At the r2SCAN on HSE06 geometries level, the Tiᵢ defect in germanium-I (at the measured lattice, charge +1, spin 3/2, about Td symmetry, nucleus: Ge with 4 Ge at 2.44 to 2.52 Å and 1 Ti at 2.88 Å, 2.88 Å from the atom with the most spin, mean of 6 alike) (remark: the isotropic part lacks core polarization) shows an isotropic component of the germanium-73 hyperfine tensor of -1.04 MHz and a ⁷³Ge anisotropic hf coupling A_aniso (A∥ = A_iso + 2A_aniso) of -1.56 MHz.
According to HSE06 hybrid DFT, the (Zr_Al + Ge_Al) complex in wurtzite aluminum nitride (space group P6₃mc, no. 186) (charge -1, spin 1/2, about Cs symmetry, nucleus: Ge with 3 N at 1.98 to 2.00 Å and 1 Zr at 2.60 Å, part of the defect, 2.6 Å from the atom with the most spin) (remark: the isotropic part lacks core polarization) has an isotropic component of the germanium-73 hyperfine tensor of 68.2 MHz and a ⁷³Ge anisotropic hf coupling A_aniso (A∥ = A_iso + 2A_aniso) of -3.94 MHz.
According to DD-PBE0 on HSE06 geometries, the Cd_Ge defect in rutile germanium dioxide (charge -1, spin 1/2, about D2h symmetry, nucleus: Ge with 6 O at 1.83 to 1.93 Å, 2.92 Å from the atom with the most spin, mean of 2 alike) (remark: the isotropic part lacks core polarization) has an isotropic component of the germanium-73 hyperfine tensor of 11.0 MHz and a ⁷³Ge anisotropic hf coupling A_aniso (A∥ = A_iso + 2A_aniso) of -0.12 MHz.
At the r2SCAN on HSE06 geometries level, Ni on Si's site in zinc-blende SiGe (space group F-43m) (an ordered alloy, charge +1, spin 1/2, about C3v symmetry, nucleus: Ge with 1 Ni at 2.34 Å and 3 Si at 2.39 to 2.43 Å, 2.34 Å from the atom with the most spin, mean of 3 alike) (remark: sensitive to the k-mesh; rough, as it's sensitive to the k-mesh; the isotropic part lacks core polarization) shows an isotropic component of the germanium-73 hyperfine tensor of -7.28 MHz and a ⁷³Ge anisotropic hf coupling A_aniso (A∥ = A_iso + 2A_aniso) of -1.23 MHz.